{"formula": "monoclinic ZrO2", "case": "yttrium–chlorine defect pair (Y_Zr–Cl_O), charge +1, spin 1/2, on the O site with 3 Zr at a mean 2.09 Å, about C1 symmetry, nucleus: Zr with 7 O at 2.04 to 2.28 Å, 2.21 Å from the atom with the most spin", "xc": "r2SCAN on HSE06 geometries", "remark": "this charge is never the stable one; the isotropic part lacks core polarization; in a test radical the isotropic part was over 25% off the all-electron value", "axial ⁹¹Zr hyperfine coupling b (A∥ = a + 2b) [MHz]": 0.48}